Simulation summary

| formula | symmetry | case | lab value | functional | remark | E_surf [J/m²] |
|---|---|---|---|---|---|---|
| NiCo2Ge2 | P3m1, #156 | (11-20) surface plane, 5.7 Å film | - | DFT (LDA) | - | 1.85 |
| Au2O3 | Fdd2, #43 | (010) surface plane, 12.8 Å film | - | SevenNet-0+D3(BJ) (machine-learned potential) | - | 1.01 |
| Nb2O5 | Pmmn, #59 | (010) surface plane, 6.4 Å film | - | BLYP | doubtful: it includes the strain energy of another functional's geometry | 0.32 |
| PtNiGeSi | Pmc2_1, #26 | (010) surface plane, 17.7 Å film | - | MACE-MPA-0 (machine-learned potential) | - | 1.45 |
| delafossite CuInO2 | R-3m | (11-20) surface, 8.4 Å film | - | MACE-MPA-0 (machine-learned potential) | - | 0.84 |
| WMo4 | I4/m | (110) surface, 14.8 Å film | - | RPBE | doubtful: it includes the strain energy of another functional's geometry | 3.10 |
| CuCrSe2 | R3m, #160 | (11-20) surface plane, 7.3 Å film | - | MACE-MPA-0 (machine-learned potential) | - | 0.44 |
| tetragonal WSi2 | - | (001) surface plane, 3.9 Å film | - | MACE-MPA-0 (machine-learned potential) | - | 2.22 |
| Ge5Si2C3 | R3m, #160 | (11-20) surface plane, 6.9 Å film | - | PET-OMat-S (machine-learned potential) | - | 0.65 |
| ordered In0.6Ga0.2Al0.2Sb | R3m, #160 | (11-20) surface plane, 4.5 Å film | - | DFT-PBE | doubtful: it includes the strain energy of another functional's geometry | 0.31 |
| ferroelectric orthorhombic HfO2 | - | (100) surface plane, 10.4 Å film | - | PET-OMAD-S+D3(BJ) (machine-learned potential) | - | 1.97 |
| ordered Mg0.5Zn0.5O | C2/m, #12 | (100) surface plane, 12.9 Å film | - | DFT-PBE | - | 0.73 |
| B2NP | R3m, #160 | (11-20) surface plane, 5.8 Å film | - | DFT-PBE | doubtful: it includes the strain energy of another functional's geometry | 0.02 |
| monoclinic Ga2S3 | Cc | (010) surface, 12.8 Å film | - | CHGNet 0.3.0 (machine-learned potential) | - | 0.23 |
| GaP | R-3m, #166 | (0001) surface plane, 19.3 Å film | GaP (zinc-blende, F-43m): surface energy 1.9 J/m² ((110) face) | PBE+D3 | - | 1.63 |
| ScCu2InO4 | P-3m1, #164 | (11-20) surface plane, 6.4 Å film | - | WC | doubtful: it includes the strain energy of another functional's geometry | 1.09 |
| TiSiC2 | P3m1, #156 | (11-20) surface plane, 4.9 Å film | - | DFT (LDA) | doubtful: it includes the strain energy of another functional's geometry | 2.47 |
| Mg3Cd | P63/mmc | (10-11) surface, 7.4 Å film | - | DFT-PBEsol | - | 0.83 |
| Mo | - | (111) surface plane, 6.3 Å film | Mo (Im-3m): mean surface energy 1.96 J/m² (solid-vapor, at the melting point) | DFT-PBEsol | - | 3.50 |
| beta-Si3N4 | P6_3/m, #176 | (0001) surface plane, 7.3 Å film | Si3N4 (phase not stated): mean surface energy 1.8 J/m² (powder, clean, not oxidised) | SCAN | doubtful: it includes the strain energy of another functional's geometry | 3.03 |
| HfNi4As2 | P4_2/mnm, #136 | (001) surface plane, 3.8 Å film | - | r2SCAN+rVV10 | doubtful: it includes the strain energy of another functional's geometry | 1.78 |
| Rh | - | (110) surface plane, 8.0 Å film | - | DFT (LDA) | doubtful: it includes the strain energy of another functional's geometry | 2.99 |
| AlN | - | (10-10) surface plane, 8.1 Å film | - | PET-MAD-S 1.6 (machine-learned potential) | - | 2.36 |
| ordered CdSe0.5Te0.5 | P3m1, #156 | (11-20) surface plane, 8.8 Å film | - | MACE-MPA-0 (machine-learned potential) | - | 0.16 |